Computed values

r2SCAN run on rhombohedral Ga₄Cu₂NiSr [R3̄m] finished: mean Bader charge (Sr) = 1.35 e, mean Bader charge (Ni) = -0.33 e, mean Bader charge (Cu) = -0.33 e, mean Bader charge (Ga) = -0.09 e
r2SCAN run on orthorhombic ZnMgBa₃ [Cmcm] finished: mean Bader charge (Ba) = 0.81 e, mean Bader charge (Mg) = -1.06 e, mean Bader charge (Zn) = -1.37 e
r²SCAN+rVV10 run on rhombohedral PaAc₂RbS₆ [R3] finished: mean Bader charge (Rb) = 0.82 e, mean Bader charge (Ac) = 2.11 e, mean Bader charge (Pa) = 2.38 e, mean Bader charge (S) = -1.23 e
r2SCAN run on Zr6CoGe2 [P-62m] finished: mean Bader charge (Zr) = 0.99 e, mean Bader charge (Co) = -2.15 e, mean Bader charge (Ge) = -1.90 e
r2SCAN run on hexagonal Ir₃SrB₂ [P6/mmm] finished: mean Bader charge (Sr) = 1.35 e, mean Bader charge (Ir) = -0.48 e, mean Bader charge (B) = 0.05 e
r2SCAN run on tetragonal GaIr₂CaP [P4/nmm] finished: mean Bader charge (Ca) = 1.42 e, mean Bader charge (Ir) = -0.89 e, mean Bader charge (Ga) = 0.48 e, mean Bader charge (P) = -0.13 e
r2SCAN run on monoclinic PuAcN₂Br [P2₁/m] finished: mean Bader charge (Ac) = 2.05 e, mean Bader charge (Pu) = 1.97 e, mean Bader charge (N) = -1.60 e, mean Bader charge (Br) = -0.81 e
r2SCAN run on hexagonal gadolinium(III) hydroxide finished: mean Bader charge (Gd) = 2.25 e, mean Bader charge (O) = -1.29 e, mean Bader charge (H) = 0.55 e
r2SCAN run on Ti4Rh15Sn [P4/mmm] finished: mean Bader charge (Ti) = 1.57 e, mean Bader charge (Rh) = -0.48 e, mean Bader charge (Sn) = 0.88 e
r2SCAN run on monoclinic IrAg₃F₇ [Cm] finished: mean Bader charge (Ag) = 0.81 e, mean Bader charge (Ir) = 2.11 e, mean Bader charge (F) = -0.65 e
r2SCAN run on tetragonal Pt₂HoSi₂ [P4/nmm] finished: mean Bader charge (Ho) = 1.74 e, mean Bader charge (Pt) = -1.89 e, mean Bader charge (Si) = 1.02 e
r2SCAN run on Mg3Pd4Al7 [C2/m] finished: mean Bader charge (Mg) = 1.60 e, mean Bader charge (Pd) = -3.17 e, mean Bader charge (Al) = 1.13 e
r2SCAN run on cubic Ca₆Ge₂ON [Fm3̄m] finished: mean Bader charge (Ca) = 1.37 e, mean Bader charge (Ge) = -2.30 e, mean Bader charge (O) = -1.56 e, mean Bader charge (N) = -2.03 e
r2SCAN run on monoclinic Pt₃CoV [C2/c] finished: mean Bader charge (V) = 1.37 e, mean Bader charge (Co) = 0.50 e, mean Bader charge (Pt) = -0.62 e
r²SCAN+U+rVV10 run on monoclinic MnCdI₄ [C2/m] finished: mean Bader charge (Cd) = 0.90 e, mean Bader charge (Mn) = 1.22 e, mean Bader charge (I) = -0.53 e
r²SCAN+rVV10 run on MoF6 [Pnma] finished: mean Bader charge (Mo) = 3.25 e, mean Bader charge (F) = -0.54 e